- Pd8Sc (I4/mmm): DFT (PBEsol) density of states within about 0.2 eV of the Fermi energy 1.079 states/eV per atom, Hill-averaged shear modulus G_H 63.77 GPa, Young's modulus (Voigt–Reuss–Hill average) 171.8 GPa, C11 295.0 GPa, C12 103.4 GPa, C13 163.8 GPa